crystal & symmetry & theory & average volume per atom [Å^3/atom] \\
\hline
SnGe$_2$S$_3$ & P3m1, No. 156 & LDA & 20.3 \\